Calculated properties

amorphous InGaZnO4 of low density (4.75 g/cm³), Zn atom (bonded to 4 O; 2.38 Å from the defect) at interstitial H (charge -1; as a hydroxyl; nearest metals Zn at 2.4 Å, In at 2.6 Å, In at 2.6 Å, In at 2.9 Å and Zn at 3.2 Å)
functional: DFT (r2SCAN)
remark: not checked against measurements; a learned potential made the glass; it may ionize in a larger cell; metals trap two of the electrons, and in HSE06 such forms are almost never as stable as charge +1; without the cell's charged background, about 0.2 eV higher per unit of positive charge; with the core hole its sign may differ
initial-state zinc 1s core-electron binding energy minus its mean value in the film without defects: -0.31 eV
initial-state Zn 1s core-level binding energy shift relative to the same atom in the defect-free structure: -0.34 eV